{"compound": "rhombohedral Ca₂In₄S₇O", "space_group": "No. 160", "method": "DFT (LDA)", "remark": "doubtful: it includes the strain energy of another functional's geometry", "E_mix (ref. CaIn₂O₄ and CaIn₂S₄, both Fd3̄m) [meV/atom]": 41.15}